DFT results

| formula | symmetry | system | method | remark | result |
|---|---|---|---|---|---|
| AlAs (aluminum arsenide) | F-43m | 90° Shockley partials, Burgers vector 1/6⟨112⟩, line along ⟨110⟩, glide plane (111), core structure: glide set, with the single-period reconstruction, dipole array with cores 20 Å apart | HSE06 on r²SCAN geometries | not checked against measurements; the cell has little or no gap, so it may not be converged | total energy per unit length of dislocation line, E_core + Eel + ESF, Al/As core average 0.662 eV/Å |
| GaN | P63mc | threading mixed (a+c) dislocation, Burgers vector 1/3⟨11-23⟩, line along [0001], glide plane (1-100), lowest core structure found, dipole array with cores 17 Å apart | dielectric-dependent r²SCAN hybrid on r²SCAN geometries | not checked against measurements; a split core, whose energy depends on the cell; the lowest core is split in two, so its energy depends on the cell | line energy of the dislocation, sum of core energy and elastic strain energy 3.921 eV/Å |
| ZnSe (zinc selenide) | F-43m | 60° perfect dislocation, b = 1/2⟨110⟩, line direction ⟨110⟩, slip plane (111), lowest-energy core found, periodic dislocation dipole, core separation 19 Å | HSE06 on r²SCAN geometries | not checked against measurements; the cell has little or no gap, so it may not be converged; a split core, whose energy depends on the cell | dislocation line energy (core + elastic), average of the Se and Zn cores 0.796 eV/Å |